Calculated properties

With LDA, we obtain for MgZn3In4As4Se4 (R3m) (remark: doubtful: it includes the strain energy of another functional's geometry) an energy of mixing from ZnInAsSe and MgInAsSe in the R3m structure of 0.552 meV/atom.
Calculations on a (10-11) film of Mn3Sn2 (about 9 Å thick, with Pb for the outermost Sn) with HSE06 yield a calculated band gap of 0.0 eV.
With SOGGA, we obtain for GaHf6P2 (P-62m, hexagonal) a density of states within about 0.2 eV of the Fermi level of 0.273 states/eV per atom.
With r²SCAN+rVV10, we obtain for a (001)-oriented Al6Au2Pd surface (Immm, orthorhombic) (thickness t = 12.6 Å) a density of states within about 0.2 eV of the Fermi level of 0.373 states/eV per atom.
Calculations on a neutral Sb self-interstitial in PdSrSb (P63/mmc, hexagonal) (24-atom cell, chemical potentials of the pure elements) with PBEsol (remark: doubtful) yield a formation energy of 0.8 eV.
With HSE06, we obtain for RuMnNbTi (F-43m, cubic) a calculated band gap of 0.0 eV.
Calculations on a Si-on-Ge substitution (4-fold site) in IrBaGe3 (I4mm, tetragonal) (1 in every 15 substituted) with optB88-vdW (remark: doubtful: it includes the strain energy of another functional's geometry) yield a substitution energy of 0.0 eV.
With HSE06, we obtain for a (100)-oriented Cu3Sr2O5 surface (Cmmm, orthorhombic) (thickness t = 5.8 Å) (remark: doubtful: it includes the strain energy of another functional's geometry) a surface energy of 0.8 J/m2.
Calculations on MgRuIrSn (F-43m) with PBEsol+DMFT yield a largest lasting moment of a d shell in the paramagnet of 0.064 μB, a largest instantaneous moment of a d shell of 1.361 μB and a mass enhancement of the quasiparticles of 1.118.
Calculations on vanadium diselenide (VSe2) (R3m, rhombohedral) with HISS yield a magnetic moment of 0.3 μB/atom.
With PBEsol, we obtain for a (100)-oriented CoFeBaP2 surface (I-4m2, tetragonal) (thickness t = 3.7 Å) a density of states within about 0.2 eV of the Fermi level of 0.931 states/eV per atom, a spin polarisation near the Fermi level of -5.54 % and a largest spin moment on one atom of 1.785 μB.
With SOGGA, we obtain for a neutral Co-on-Ac antisite in Ac2CoSnO6 (C2/m) (30-atom cell) (remark: not the ground state) a net spin moment of the cell of 13 μB and a largest spin moment on one atom of 2.686 μB.